Li7ZnSi4 (R3m), close pair / SevenNet-l3i5 (machine-learned potential) / E_int of the pair (< 0 for attraction) 0.066 eV
In7SnSb6As2 (Cm), far pair / r2SCAN meta-GGA (remark: doubtful: it includes the strain energy of another functional's geometry) / E_int of the pair (< 0 for attraction) 0.460 eV
CoRu7Ge4Si4 (P1), far pair / PBE+rVV10L (remark: doubtful: it includes the strain energy of another functional's geometry) / E_int of the pair (< 0 for attraction) -0.052 eV
Ag8Br2SI5 (Cm), close pair / PET-OMat-S (machine-learned potential) / E_int of the pair (< 0 for attraction) 0.297 eV
Al6InGeP6As2 (P1), middle pair / CHGNet 0.3.0 (machine-learned potential) / E_int of the pair (< 0 for attraction) 0.005 eV
GaSi5N8 (Pm), close pair / GGA-PBE / E_int of the pair (< 0 for attraction) 0.545 eV
Te8I (P1), close pair / PET-OMat-S+D3(BJ) (machine-learned potential) (remark: doubtful: it relaxed to a cell whose proportions differ from the given one's by over 8%) / E_int of the pair (< 0 for attraction) -0.096 eV
Nb2Sn2S5ClSe2 (Cm), far pair / PET-MAD-S 1.6 (machine-learned potential) (remark: doubtful: it includes the strain energy of another functional's geometry) / E_int of the pair (< 0 for attraction) 1.007 eV
Si6ON7 (Pm), far pair / GGA-PBE (remark: doubtful: it includes the strain energy of another functional's geometry) / E_int of the pair (< 0 for attraction) -1.292 eV
Sc8Al7Au (Fd-3m), far pair / GGA-PBE (remark: doubtful) / E_int of the pair (< 0 for attraction) 0.094 eV
Si7Sb (R3m), close pair / DFT-LDA (remark: doubtful) / E_int of the pair (< 0 for attraction) 0.276 eV
Zn16Ga2Se3S6Te9 (Cm), far pair / GGA-PBEsol (remark: doubtful) / E_int of the pair (< 0 for attraction) -0.494 eV
GeAs5Te9 (P1), close pair / DFT-LDA (remark: doubtful: it includes the strain energy of another functional's geometry) / E_int of the pair (< 0 for attraction) -0.056 eV
Hf2Sn6PS15 (C2/m), middle pair / AM05 (remark: doubtful: it includes the strain energy of another functional's geometry) / E_int of the pair (< 0 for attraction) -0.070 eV
MoWHO5 (Cm), close pair / GGA-PBE / E_int of the pair (< 0 for attraction) 0.139 eV
Ge2AlSi13 (P1), middle pair / GGA-PBEsol / E_int of the pair (< 0 for attraction) -0.007 eV
Si7P (R-3m), close pair / GGA-PBEsol (remark: doubtful) / E_int of the pair (< 0 for attraction) 0.191 eV
Sn3Si15Ge16Sb2 (R3m), far pair / GGA-PBEsol (remark: doubtful: it includes the strain energy of another functional's geometry) / E_int of the pair (< 0 for attraction) -0.166 eV
Si4O7N (P1), middle pair / PBE+D3(BJ) (remark: doubtful: it includes the strain energy of another functional's geometry) / E_int of the pair (< 0 for attraction) -0.055 eV
GeSn3PO7 (P1), close pair / PET-OMat-S+D3(BJ) (machine-learned potential) / E_int of the pair (< 0 for attraction) -2.154 eV
Cd3Ag2Hg10Te15 (P1), far pair / GGA-PBEsol (remark: doubtful) / E_int of the pair (< 0 for attraction) 0.070 eV
B9GeAl2Sb12 (Cm), close pair / MACE-MPA-0 (machine-learned potential) / E_int of the pair (< 0 for attraction) -0.197 eV
Na4Li2MnBrCl7 (P42/mmc), middle pair / SevenNet-l3i5 (machine-learned potential) / E_int of the pair (< 0 for attraction) -0.008 eV
BiSi15 (P1), middle pair / r2SCAN meta-GGA (remark: doubtful: the reference from which the result counts may be unsound) / E_int of the pair (< 0 for attraction) 0.305 eV
HfNb8N9 (I41md), far pair / SCAN (remark: doubtful: it includes the strain energy of another functional's geometry) / E_int of the pair (< 0 for attraction) 0.043 eV
AlGe10Si (P1), close pair / GFN1-xTB (tight binding) / E_int of the pair (< 0 for attraction) 0.240 eV
Na8CdSb3 (Cm), middle pair / GGA-PBEsol (remark: doubtful) / E_int of the pair (< 0 for attraction) -0.112 eV
Ge15P (Fmm2), middle pair / GGA-PBEsol (remark: doubtful) / E_int of the pair (< 0 for attraction) -0.033 eV
Mg3Ni18Pt2B6 (Fmm2), middle pair / r2SCAN meta-GGA / E_int of the pair (< 0 for attraction) -0.082 eV
Sn9Se16Cl2 (C2/m), middle pair / PBE+D3(BJ) (remark: doubtful: it relaxed to a cell whose proportions differ from the given one's by over 8%) / E_int of the pair (< 0 for attraction) -0.060 eV
Ca6Cu3Al19Sn2 (P1), close pair / r2SCAN meta-GGA (remark: doubtful: it includes the strain energy of another functional's geometry) / E_int of the pair (< 0 for attraction) 0.541 eV
As15Te (Cm), far pair / PBEsol+D3(BJ) (remark: doubtful: it includes the strain energy of another functional's geometry) / E_int of the pair (< 0 for attraction) -0.118 eV